Calculated properties

1. gaseous NH2I, name: iodoamine: ωB97X-D3(BJ) harmonic wavenumber of normal mode 1 of 6 in order of increasing frequency 586 1/cm, harmonic wavenumber of normal mode 2 of 6 in order of increasing frequency 936 1/cm, harmonic wavenumber of normal mode 3 of 6 in order of increasing frequency 1066 1/cm, harmonic wavenumber of normal mode 4 of 6 in order of increasing frequency 1594 1/cm, harmonic wavenumber of normal mode 5 of 6 in order of increasing frequency 3514 1/cm, harmonic wavenumber of normal mode 6 of 6 in order of increasing frequency 3605 1/cm
2. a-InGaZnO (In:Ga:Zn = 2:1:3), O atom (bonded to 2 In and 1 Ga; to 1 In, 1 Ga and 1 Zn without the defect; 1.53 Å from the defect) at interstitial H (charge -1; as a hydroxyl; nearest metals Zn at 2.4 Å, Ga at 2.5 Å, In at 2.7 Å, In at 2.7 Å and In at 2.7 Å): HSE06 on r²SCAN geometries (remark: such values missed their lab check; a learned potential made the glass; metals trap two of the electrons, and in HSE06 such forms are almost never as stable as charge +1; includes a lasting rearrangement of the glass) ¹⁷O quadrupolar coupling constant C_Q 4.02 MHz